| formula | space group | case | functional | EA [eV] |
|---|---|---|---|---|
| Ba3SrTa2O9 | P-3m1 | (01-11) facet, terminated by Ba over O, from the bulk band edges | HSE06 | -0.19 |
| Ag3(NO3)2(N3) | Cmc2_1 | (100) facet, terminated by O over NO, from the bulk band edges | r2SCAN | 4.94 |
| tetragonal strontium zirconium oxide | - | (110) facet, terminated by Sr2O2 over O, from the bulk band edges | r2SCAN | 0.38 |
| Sr2Ta2O7 | Cmcm | (100) surface, ending in Sr2Ta2O7 over Sr2Ta2O7, from the bulk band edges | r2SCAN | 1.98 |
| Sr2MgRhO6 | I4/m | (001) surface, ending in MgRhO4 over Sr2O2, from the bulk band edges | HSE06 | 5.71 |
| Ba2Pd(PO4)2 | C2/m | (11-1) facet, terminated by O over P, O, O, O and Ba, from the bulk band edges | HSE06 | 5.69 |
| SrZr(BO3)2 | R-3 | (01-12) facet, terminated by O over B, O, O and SrZr, from the bulk band edges | r2SCAN | 2.39 |
| C11H10Cl2CuIN2S2 | P-1 | (1-10) facet, terminated by H over HI, from the bulk band edges | HSE06 | 2.30 |